First-principles data

When a Pt2Fe(001) slab (I41/amd, no. 141) (5.7 Å thick layer) is calculated with MEAM (force field), the γ_surf is 2.69 J m-2. When the Na_La defect in CuLaO3 (R-3c, no. 167) (1/8 substitution) is calculated with PBEsol+DMFT, the maximum long-time d-shell magnetic moment in the paramagnetic phase is 0.052 μB and the maximum instantaneous local moment of a d shell is 0.933 μB.